At the Boltzmann equation in r²SCAN+U level, LiNi3O4 (C2/m) (remark: without scattering by spins) shows a lattice thermal conductivity anisotropy κ_max/κ_min at room temperature (r2SCAN+U, BTE) of 1.30, a minimum over directions of the lattice thermal conductivity κ_l at room temperature from Boltzmann transport using r2SCAN with a Hubbard U correction of 9.35 W m-1 K-1, a r2SCAN+U BTE lattice thermal conductivity κ_lat at room temperature, averaged over x, y and z of 10.84 W m-1 K-1 and a mean phonon thermal conductivity κ_ph at room temperature and 20 nm grain size calculated using r2SCAN with a Hubbard U correction of 4.3 W m-1 K-1.
According to DFT-r2SCAN, the HfZr2 (10-12) surface (P6/mmm) has a work function of 3.59 eV.
At the DFT-r2SCAN level, the AgZn2InS4 (102) surface (I-42m) shows a surface formation energy of 0.49 J/m2.
According to DFT-r2SCAN, sulvanite Cu3NbSe4 (P-43m) has a lattice thermal conductivity along the a axis at room temperature from the Boltzmann transport equation with r2SCAN of 5.63 W m-1 K-1, a κ_L along b at room temperature (r2SCAN, phonon BTE) of 5.63 W m-1 K-1, a κ_ph ∥ c (300 K, BTE, r2SCAN) of 5.63 W m-1 K-1, a phonon mean free path at which the normalized cumulative κ_L reaches 0.5 (BTE with r2SCAN, T = 300 K) of 91.5 nm, an average lattice thermal conductivity κ_L at room temperature without isotope scattering (Boltzmann transport equation, r2SCAN) of 5.72 W m-1 K-1 and a four-phonon contribution to the total scattering rate of heat-carrying phonons at room temperature (BTE, r2SCAN) of 11.0 %.
According to DFT-r2SCAN, Sr3CuNb2O9 (C2/m) has an average volume per atom of 12.9 A^3/atom.
According to DFT-r2SCAN, K4GaAl2Si3O12Br (Cc) has a shear modulus of 34 GPa and a modulus of elasticity of 89 GPa.
At the r²SCAN+U, Reuss's bound at 300 K level, CrGeO4 (C2/m) shows a Reuss bound on the bulk modulus at room temperature calculated with r²SCAN+U of 220.7 GPa.
According to DFT-r2SCAN, BaNiN (Pnma) has a bulk modulus K of 62 GPa.